Formula  Symmetry  Method  Heat of formation [eV/atom]
In$_{2}$PtHf$_{6}$  P-62m  r²SCAN  -0.43
Ag2PdSn  F-43m  r²SCAN  -0.15
Mg3Ga  Pm-3m  r²SCAN  -0.08
NH4CH2NS2  Cc  r2SCAN+rVV10  -0.26
K2SeBr2Cl4  I4/mmm  r2SCAN+rVV10  -1.24
SrPd4As6  C2/c  r²SCAN  -0.58
La$_{8}$As$_{4}$P$_{3}$S  R-3m  r2SCAN+rVV10  -1.93
La2Cu3ZnAl4  P-4m2  r²SCAN  -0.43
ordered Hf$_{0.5}$Zr$_{0.5}$As$_{0.5}$P$_{0.5}$  P6$_{3}$mc  r²SCAN  -1.43
YNbC2  R-3m  r²SCAN  -0.56
La6Rh2IrTe3  C2/m  r2SCAN+rVV10  -1.27
Nb3GaCN  P-3m1  r²SCAN  -0.76
Cs2BaI2Cl2  I4/mmm  r2SCAN+rVV10  -2.23
C$_{9}$H$_{4}$ClNO$_{4}$  P2$_{1}$/c  r2SCAN+rVV10  -0.19
vergasovaite (Cu$_{3}$MoO$_{9}$S)  -  r2SCAN+U  -1.36
Ni6Zn5Sn  Cmmm  r²SCAN  -0.21
Al$_{2}$NiY$_{2}$  Immm  r²SCAN  -0.45
Ba3MgGa4  Pmmn  r²SCAN  -0.39
GaDy$_{3}$O$_{6}$  Cmc2$_{1}$  r²SCAN  -3.49
PdCo$_{2}$Rb$_{2}$S$_{4}$  C2/m  r²SCAN  -0.81
Rh$_{3}$Cr  Pm-3m  r²SCAN  -0.15
Rh$_{4}$Ca$_{4}$Si$_{3}$  C2/c  r²SCAN  -0.85
Ca3Pd3Ga2  Cmcm  r²SCAN  -0.75
Ba3O2  I41md  r2SCAN+rVV10  -2.18